DFT results

Formula  Method  E_final − E_initial for the jump [eV]
model D of the Si(110)–SiO2 interface with one silicon atom migrating along the O–Si⁴⁺–O linkage around site 25 (Si–O–Si = 141° and 127°)  r2SCAN (VASP, on a learned potential's structure, mesh: 2)  0.850
Pb migration along the Si⁰-Ge-O path with Ge replacing Si²⁺ at the Si(001)/SiO2 interface under +2.5% strain (model A, entry 20, Si-Si bond length 2.36 Å, Si-O-Si bond angle 139°)  PET-MAD (a learned potential)  -1.51
B migration along the Si⁰-Ge-O path with Ge replacing Si²⁺ at the Si(001)/SiO2 interface under -5.0% strain (model A, entry 32, Si-Si bond length 2.36 Å, Si-O-Si bond angle 142°)  r2SCAN (VASP, relaxed, arrangements: 3, force limit: 0.03, spin orbit: False)  -0.640
As hopping along Si⁰-Si²⁺-O at a Si(001)/SiO2 interface, model A (entry 32: Si-Si 2.36 Å, Si-O-Si 142°) at -1.2% strain  HSE06 (VASP, on relaxed structures, arrangements: 3, hybrid on mesh: True)  0.300
Ge migration along the Si³⁺–O–Si⁴⁺ path in a-SiO2 containing an oxygen vacancy (across site 4, Si–O–Si angle 119°)  HSE06  0.07
Se jump along Ge–Si²⁺–O in Si(001)/SiO2 interface model B strained by -1.5% (Ge replacing Si⁰, entry 21, Si–Si distance 2.35 Å, Si–O–Si bond angle 142°)  r2SCAN (VASP, relaxed, arrangements: 3)  2.42
B hopping along Si⁰-Si³⁺-S(for O) at a Si(110)/SiO2 interface, model F (entry 1: Si-Si 2.39 Å, Si-O-Si 120°) at -3.0% strain with charge +1  HSE06 (VASP, on a learned potential's structure, mesh: 2)  -0.320
Si diffusion step via Si(3+)–Ge–O, where Ge replaces another Si(3+), in amorphous SiO2 with one O vacancy (entry 6, Si–Si bond length 2.32 Å, Si–O–Si bond angle 155°) strained by -2.2%  HSE06 (VASP, on relaxed structures, arrangements: 3)  -0.830
H diffusion via the O–Si⁴⁺–O path at the SiO2/Si(001) interface (model A, around site 12, ∠Si–O–Si = 136° and 139°)  HSE06  0.610
germanium atom migrating via Si⁰–C–O, where carbon replaces Si²⁺, in model B of the +4.0%-strained Si(001)–SiO2 interface (entry no. 12, Si–Si distance 2.34 Å, Si–O–Si angle 138°)  HSE06 (VASP, on relaxed structures, arrangements: 3, mesh: 3)  -2.94
O hopping along Si³⁺-AlH(for O)-Ge(for Si⁴⁺) at a Si(110)/SiO2 interface, model B (across 13: Si-O-Si 132°)  HSE06 (CP2K, on relaxed structures, arrangements: 3)  1.67